{"formula": "TiV3O6", "sg": "R3m", "case": "Mg substituting for V (site 1 of 3), 1 in 9", "xc": "DFT (PBEsol)", "remark": "doubtful", "substitution energy E_sub [eV]": -0.20}
{"formula": "CdHg3Se4", "sg": "I-42m", "case": "Zn_Cd center, 1 in 4", "xc": "N12", "substitution energy E_sub [eV]": -0.11}
{"formula": "NbNiGe", "sg": "I4/mmm", "case": "Ga_Ge center, 1 in 10", "xc": "r2SCAN+SOC", "remark": "doubtful: it includes the strain energy of another functional's geometry", "substitution energy E_sub [eV]": 0.33}
{"formula": "tungsten diphosphide (WP2)", "sg": "Cmc2_1", "case": "Fe_W center, 1 in 12", "xc": "r2SCAN meta-GGA", "substitution energy E_sub [eV]": 1.33}
{"formula": "1T-titanium disulfide", "sg": "P-3m1", "case": "Zr_Ti center, 1 in 9", "xc": "r2SCAN+rVV10", "substitution energy E_sub [eV]": -0.61}
{"formula": "La5Ru2Ga", "sg": "Fmmm", "case": "Y_La center (site 1 of 3), 1 in 20", "xc": "DFT (PBEsol)", "substitution energy E_sub [eV]": -0.06}
{"formula": "chalcopyrite silver aluminum telluride", "case": "P_Te center, 1 in 16", "xc": "r2SCAN meta-GGA", "substitution energy E_sub [eV]": 1.12}
{"formula": "Hf3Te2", "sg": "I4/mmm", "case": "Ta_Hf center (13-fold site), 1 in 15", "xc": "MS-B86bl", "remark": "doubtful: it includes the strain energy of another functional's geometry", "substitution energy E_sub [eV]": 0.84}
{"formula": "Ti3Ru4Al", "sg": "Pmmm", "case": "Pt_Ru center (next to 4 Al and 4 Ti), 1 in 16", "xc": "HSE06 hybrid DFT", "substitution energy E_sub [eV]": -1.05}
{"formula": "Pt6AuIn", "sg": "P4/mmm", "case": "Ag_Pt center (next to 4 Au and 8 Pt), 1 in 24", "xc": "SOGGA", "substitution energy E_sub [eV]": 0.21}
{"formula": "L11 PtCu", "sg": "R-3m", "case": "Bi substituting for Cu, 1 in 16", "xc": "MACE-MPA-0 (machine-learned potential)", "substitution energy E_sub [eV]": 0.83}
{"formula": "Cs2TaSBr5", "sg": "I4mm", "case": "I_Br center (site 2 of 2), 1 in 20", "xc": "DFT (PBEsol)", "substitution energy E_sub [eV]": 0.58}
{"formula": "TiTa2NbC4", "sg": "P4mm", "case": "Zr_Ta center (site 1 of 2), 1 in 8", "xc": "r2SCAN+SOC", "remark": "doubtful: it includes the strain energy of another functional's geometry", "substitution energy E_sub [eV]": -0.54}
{"formula": "alpha-tungsten trioxide", "sg": "P4/nmm", "case": "Mg_W center, 1 in 8", "xc": "r2SCAN meta-GGA", "remark": "doubtful: two programs disagree under PBEsol", "substitution energy E_sub [eV]": 8.41}
{"formula": "A15 Mo3Sn", "sg": "Pm-3n", "case": "Sc_Mo center, 1 in 24", "xc": "r2SCAN+D3(BJ)-ATM", "substitution energy E_sub [eV]": -0.81}
{"formula": "Lu2Au2In", "sg": "P4/mbm", "case": "Cd_Au center, 1 in 12", "xc": "r2SCAN meta-GGA", "substitution energy E_sub [eV]": 1.32}
{"formula": "ScInGaN3", "sg": "C2/m", "case": "Sn_Ga center (site 1 of 2), 1 in 4", "xc": "r2SCAN meta-GGA", "substitution energy E_sub [eV]": 2.03}
{"formula": "MgHgZn2S4", "sg": "I-42m", "case": "Cu substituting for Hg, 1 in 4", "xc": "r2SCAN+rVV10", "substitution energy E_sub [eV]": 0.55}
{"formula": "InGaPSb", "sg": "Cm", "case": "Cd_In center (next to 1 P and 3 Sb), 1 in 9", "xc": "DFT-LDA", "remark": "doubtful: it includes the strain energy of another functional's geometry", "substitution energy E_sub [eV]": 0.46}
{"formula": "CrPt6In", "sg": "P4/mmm", "case": "Cu_Cr center, 1 in 4", "xc": "BEEF-vdW", "remark": "doubtful: it includes the strain energy of another functional's geometry", "substitution energy E_sub [eV]": 0.58}
{"formula": "RuWO5", "sg": "Amm2", "case": "P substituting for O (next to 2 Ru and 1 W), 1 in 20", "xc": "r2SCAN+rVV10", "substitution energy E_sub [eV]": 4.17}
{"formula": "Cs2MnFeC6N6", "sg": "I4/mmm", "case": "P substituting for C, 1 in 12", "xc": "r2SCAN meta-GGA", "remark": "doubtful: it includes the strain energy of another functional's geometry", "substitution energy E_sub [eV]": 0.80}
{"formula": "ZrMoN2", "sg": "R-3", "case": "Nb_Zr center (site 2 of 2), 1 in 12", "xc": "r2SCAN+SOC", "substitution energy E_sub [eV]": 0.81}
{"formula": "zinc-blende GaP", "sg": "F-43m", "case": "Br substituting for P, 1 in 16", "xc": "DFT-LDA", "remark": "doubtful: it includes the strain energy of another functional's geometry", "substitution energy E_sub [eV]": 1.92}